{"formula": "hexagonal CsCdBr3(10-10)", "case": "19.8-Å-thick slab", "xc": "r²SCAN", "E_vac − E_VBM [eV]": 6.08}
{"formula": "Al2PCl", "sg": "Pmn2_1", "case": "2D sheet, 2 monolayers", "xc": "HSE06@PBE", "theoretical bandgap [eV]": 1.25}
{"formula": "ordered AlSe0.75S0.25", "sg": "P3m1", "case": "neutral aluminum vacancy (site 1 of 4), 32-atom supercell, referenced to the pure elements", "xc": "PBE+D3", "remark": "doubtful: it includes the strain energy of another functional's geometry", "formation enthalpy [eV]": 2.85}
{"formula": "CGe2Si5", "sg": "R3m", "case": "arsenic-on-germanium substitution (site 2 of 2), on 1 of 8 sublattice sites", "xc": "GFN1-xTB (tight binding)", "density of states within about 0.4 eV of the Fermi energy [states/eV per atom]": 0.170}